Computed values

Within r2SCAN, gold(I) sulfide (Cmcm, orthorhombic) is found to have a K/μ of 5.80, a longitudinal wave velocity of 2.84 km/s, a S-wave velocity V_S of 1.06 km/s, a v_m of 1.21 km/s, a θ_D of 125 K and an amorphous limit of the lattice thermal conductivity of 0.33 W m⁻¹ K⁻¹.
Within r2SCAN+rVV10, C₁₂H₁₈Au₂CuN₆ (P2₁, monoclinic) is found to have a K/μ of 2.34, a longitudinal wave velocity of 2.62 km/s, a S-wave velocity V_S of 1.37 km/s, a v_m of 1.53 km/s, a θ_D of 208 K and an amorphous limit of the lattice thermal conductivity of 0.62 W m⁻¹ K⁻¹.
La₅Au₃Al₁₇ (I4mm, tetragonal) was studied in r2SCAN (remark: metallic, and in good metals electrons carry most of the heat), where its K/μ equals 1.76, its longitudinal wave velocity equals 5.16 km/s, its S-wave velocity V_S equals 2.94 km/s, its v_m equals 3.26 km/s, its θ_D equals 352 K and its amorphous limit of the lattice thermal conductivity equals 0.81 W m⁻¹ K⁻¹.
Within r2SCAN, ErMn4Al8 (I4/mmm) (remark: metallic, and in good metals electrons carry most of the heat) is found to have a K/μ of 1.16, a longitudinal wave velocity of 6.47 km/s, a S-wave velocity V_S of 4.10 km/s, a v_m of 4.51 km/s, a θ_D of 540 K and an amorphous limit of the lattice thermal conductivity of 1.3 W m⁻¹ K⁻¹.
Within r2SCAN, Ca₂CuIrN₂ (Pmmm, orthorhombic) (remark: metallic, and in good metals electrons carry most of the heat) is found to have a K/μ of 2.05, a longitudinal wave velocity of 5.48 km/s, a S-wave velocity V_S of 2.98 km/s, a v_m of 3.33 km/s, a θ_D of 393 K and an amorphous limit of the lattice thermal conductivity of 1.0 W m⁻¹ K⁻¹.
BaSi(PO4)2 (C2/m) was studied in r2SCAN, where its K/μ equals 1.46, its longitudinal wave velocity equals 6.61 km/s, its S-wave velocity V_S equals 3.96 km/s, its v_m equals 4.38 km/s, its θ_D equals 562 K and its amorphous limit of the lattice thermal conductivity equals 1.5 W m⁻¹ K⁻¹.
Within r2SCAN, CuScZrS₄ (Imma, orthorhombic) is found to have a K/μ of 2.24, a longitudinal wave velocity of 5.93 km/s, a S-wave velocity V_S of 3.14 km/s, a v_m of 3.51 km/s, a θ_D of 383 K and an amorphous limit of the lattice thermal conductivity of 0.91 W m⁻¹ K⁻¹.
Within r2SCAN, Mg2Cu2Al3 (C2/m) (remark: metallic, and in good metals electrons carry most of the heat) is found to have a K/μ of 1.66, a longitudinal wave velocity of 6.37 km/s, a S-wave velocity V_S of 3.68 km/s, a v_m of 4.09 km/s, a θ_D of 481 K and an amorphous limit of the lattice thermal conductivity of 1.2 W m⁻¹ K⁻¹.
Ca6Se5 (C2/m) was studied in r2SCAN+rVV10, where its K/μ equals 1.44, its longitudinal wave velocity equals 5.05 km/s, its S-wave velocity V_S equals 3.03 km/s, its v_m equals 3.35 km/s, its θ_D equals 330 K and its amorphous limit of the lattice thermal conductivity equals 0.68 W m⁻¹ K⁻¹.
Within r2SCAN, PrRuSi (P4/nmm, tetragonal) (remark: metallic, and in good metals electrons carry most of the heat) is found to have a K/μ of 1.63, a longitudinal wave velocity of 4.49 km/s, a S-wave velocity V_S of 2.61 km/s, a v_m of 2.89 km/s, a θ_D of 312 K and an amorphous limit of the lattice thermal conductivity of 0.71 W m⁻¹ K⁻¹.
ZnCoP₂O₇ (P2₁/c, monoclinic) was studied in r2SCAN+U, where its K/μ equals 2.34, its longitudinal wave velocity equals 7.06 km/s, its S-wave velocity V_S equals 3.68 km/s, its v_m equals 4.12 km/s, its θ_D equals 551 K and its amorphous limit of the lattice thermal conductivity equals 1.6 W m⁻¹ K⁻¹.
Within r2SCAN, Pr₃GeO₅(PO₄) (P2₁/c, monoclinic) is found to have a K/μ of 2.01, a longitudinal wave velocity of 5.66 km/s, a S-wave velocity V_S of 3.09 km/s, a v_m of 3.45 km/s, a θ_D of 427 K and an amorphous limit of the lattice thermal conductivity of 1.1 W m⁻¹ K⁻¹.
HfTeSe₄ (P2/m, monoclinic) was studied in r2SCAN+rVV10, where its K/μ equals 1.53, its longitudinal wave velocity equals 3.05 km/s, its S-wave velocity V_S equals 1.80 km/s, its v_m equals 2.00 km/s, its θ_D equals 199 K and its amorphous limit of the lattice thermal conductivity equals 0.41 W m⁻¹ K⁻¹.
Within r2SCAN, LuY₁₅O₂₄ (C2, monoclinic) is found to have a K/μ of 2.25, a longitudinal wave velocity of 6.72 km/s, a S-wave velocity V_S of 3.55 km/s, a v_m of 3.97 km/s, a θ_D of 480 K and an amorphous limit of the lattice thermal conductivity of 1.3 W m⁻¹ K⁻¹.
Hf₆Co₁₆Si₇ (Fm-3m, cubic) was studied in r2SCAN (remark: metallic, and in good metals electrons carry most of the heat), where its K/μ equals 1.61, its longitudinal wave velocity equals 6.10 km/s, its S-wave velocity V_S equals 3.55 km/s, its v_m equals 3.94 km/s, its θ_D equals 506 K and its amorphous limit of the lattice thermal conductivity equals 1.4 W m⁻¹ K⁻¹.
Within r2SCAN, Sr₆PdPt₂ (P-31m, trigonal) (remark: metallic, and in good metals electrons carry most of the heat) is found to have a K/μ of 2.24, a longitudinal wave velocity of 3.03 km/s, a S-wave velocity V_S of 1.60 km/s, a v_m of 1.79 km/s, a θ_D of 159 K and an amorphous limit of the lattice thermal conductivity of 0.31 W m⁻¹ K⁻¹.
MgCr₅S₈ (I-4m2, tetragonal) was studied in r2SCAN, where its K/μ equals 2.56, its longitudinal wave velocity equals 6.15 km/s, its S-wave velocity V_S equals 3.12 km/s, its v_m equals 3.49 km/s, its θ_D equals 394 K and its amorphous limit of the lattice thermal conductivity equals 0.99 W m⁻¹ K⁻¹.
Within r2SCAN, Ga4Al (P4/mmm) (remark: metallic, and in good metals electrons carry most of the heat) is found to have a K/μ of 7.78, a longitudinal wave velocity of 3.64 km/s, a S-wave velocity V_S of 1.21 km/s, a v_m of 1.37 km/s, a θ_D of 153 K and an amorphous limit of the lattice thermal conductivity of 0.47 W m⁻¹ K⁻¹.
Mo2O3 (R-3c) was studied in r2SCAN+U, where its K/μ equals 3.32, its longitudinal wave velocity equals 6.45 km/s, its S-wave velocity V_S equals 2.99 km/s, its v_m equals 3.37 km/s, its θ_D equals 438 K and its amorphous limit of the lattice thermal conductivity equals 1.3 W m⁻¹ K⁻¹.
CaRh₆SiP₃ (P-6m2, hexagonal) was studied in r2SCAN (remark: metallic, and in good metals electrons carry most of the heat), where its K/μ equals 3.00, its longitudinal wave velocity equals 6.08 km/s, its S-wave velocity V_S equals 2.92 km/s, its v_m equals 3.28 km/s, its θ_D equals 404 K and its amorphous limit of the lattice thermal conductivity equals 1.1 W m⁻¹ K⁻¹.
Within r2SCAN, La5Ni4 (C2/m) (remark: metallic, and in good metals electrons carry most of the heat) is found to have a K/μ of 2.89, a longitudinal wave velocity of 2.92 km/s, a S-wave velocity V_S of 1.42 km/s, a v_m of 1.59 km/s, a θ_D of 163 K and an amorphous limit of the lattice thermal conductivity of 0.38 W m⁻¹ K⁻¹.
Within r2SCAN, ErPdTl (P-62m, hexagonal) (remark: metallic, and in good metals electrons carry most of the heat) is found to have a K/μ of 3.06, a longitudinal wave velocity of 3.35 km/s, a S-wave velocity V_S of 1.60 km/s, a v_m of 1.80 km/s, a θ_D of 193 K and an amorphous limit of the lattice thermal conductivity of 0.47 W m⁻¹ K⁻¹.
Sr₃Tc₂O₇ (I4/mmm, tetragonal) was studied in r2SCAN, where its K/μ equals 1.90, its longitudinal wave velocity equals 6.71 km/s, its S-wave velocity V_S equals 3.73 km/s, its v_m equals 4.16 km/s, its θ_D equals 522 K and its amorphous limit of the lattice thermal conductivity equals 1.4 W m⁻¹ K⁻¹.
Within r2SCAN, Sc₂MgTiN (P4/mmm, tetragonal) (remark: metallic, and in good metals electrons carry most of the heat) is found to have a K/μ of 1.35, a longitudinal wave velocity of 8.00 km/s, a S-wave velocity V_S of 4.89 km/s, a v_m of 5.40 km/s, a θ_D of 625 K and an amorphous limit of the lattice thermal conductivity of 1.5 W m⁻¹ K⁻¹.
BiCrNbO₆ (Cmm2, orthorhombic) was studied in r2SCAN+U, where its K/μ equals 2.23, its longitudinal wave velocity equals 6.61 km/s, its S-wave velocity V_S equals 3.50 km/s, its v_m equals 3.91 km/s, its θ_D equals 506 K and its amorphous limit of the lattice thermal conductivity equals 1.4 W m⁻¹ K⁻¹.
Within r2SCAN+U, BaLaFeO₄ (I4mm, tetragonal) is found to have a K/μ of 1.88, a longitudinal wave velocity of 5.50 km/s, a S-wave velocity V_S of 3.07 km/s, a v_m of 3.41 km/s, a θ_D of 417 K and an amorphous limit of the lattice thermal conductivity of 1.1 W m⁻¹ K⁻¹.
Ca₃InGa₂ (P4/mmm, tetragonal) was studied in r2SCAN (remark: metallic, and in good metals electrons carry most of the heat), where its K/μ equals 1.51, its longitudinal wave velocity equals 4.35 km/s, its S-wave velocity V_S equals 2.58 km/s, its v_m equals 2.85 km/s, its θ_D equals 289 K and its amorphous limit of the lattice thermal conductivity equals 0.61 W m⁻¹ K⁻¹.
Within r2SCAN, Zr₄C₂As (Cmcm, orthorhombic) (remark: metallic, and in good metals electrons carry most of the heat) is found to have a K/μ of 1.63, a longitudinal wave velocity of 6.77 km/s, a S-wave velocity V_S of 3.93 km/s, a v_m of 4.36 km/s, a θ_D of 512 K and an amorphous limit of the lattice thermal conductivity of 1.3 W m⁻¹ K⁻¹.
Within r2SCAN, SrMnAl₃ (Pm-3m, cubic) (remark: metallic, and in good metals electrons carry most of the heat) is found to have a K/μ of 1.32, a longitudinal wave velocity of 5.59 km/s, a S-wave velocity V_S of 3.43 km/s, a v_m of 3.79 km/s, a θ_D of 408 K and an amorphous limit of the lattice thermal conductivity of 0.91 W m⁻¹ K⁻¹.
Within r2SCAN+rVV10, Na₄Ge₂Te₅ (P-1, triclinic) is found to have a K/μ of 1.66, a longitudinal wave velocity of 2.89 km/s, a S-wave velocity V_S of 1.67 km/s, a v_m of 1.86 km/s, a θ_D of 177 K and an amorphous limit of the lattice thermal conductivity of 0.36 W m⁻¹ K⁻¹.
RuRhPdPt (P4mm) was studied in r2SCAN (remark: metallic, and in good metals electrons carry most of the heat), where its K/μ equals 2.08, its longitudinal wave velocity equals 5.39 km/s, its S-wave velocity V_S equals 2.92 km/s, its v_m equals 3.26 km/s, its θ_D equals 399 K and its amorphous limit of the lattice thermal conductivity equals 1.1 W m⁻¹ K⁻¹.
PrNi₂In (Pmma, orthorhombic) was studied in r2SCAN (remark: metallic, and in good metals electrons carry most of the heat), where its K/μ equals 2.49, its longitudinal wave velocity equals 4.06 km/s, its S-wave velocity V_S equals 2.07 km/s, its v_m equals 2.32 km/s, its θ_D equals 260 K and its amorphous limit of the lattice thermal conductivity equals 0.64 W m⁻¹ K⁻¹.